Computed values

When Nb3SSe7W (P3m1, No. 156) is calculated with HSE06+D3(BJ), the electronic density of states near the Fermi level (within about 0.4 eV) is 0.448 states/eV per atom. When SrFe2P2 (I4/mmm) is calculated with LDA, the electronic density of states near the Fermi level (within about 0.4 eV) is 0.540 states/eV per atom. When δ-Ni2Al3 (P-3m1) is calculated with LDA, the electronic density of states near the Fermi level (within about 0.4 eV) is 0.277 states/eV per atom. We ran r²SCAN on AgGaZr4 (I422, No. 97) and found that its electronic density of states near the Fermi level (within about 0.4 eV) is 1.080 states/eV per atom. When C4MoTi6W (R3m, No. 160) is calculated with LDA, the electronic density of states near the Fermi level (within about 0.4 eV) is 0.743 states/eV per atom. When S4Sc3Y (Pm-3m, No. 221) is calculated with r²SCAN, the electronic density of states near the Fermi level (within about 0.4 eV) is 0.492 states/eV per atom. When NiPdAu2In8 (I4/mmm) is calculated with LDA, the electronic density of states near the Fermi level (within about 0.4 eV) is 0.380 states/eV per atom. We ran rev-vdW-DF2 on N3TaTi2 (P31m, No. 157) and found that its electronic density of states near the Fermi level (within about 0.4 eV) is 0.695 states/eV per atom.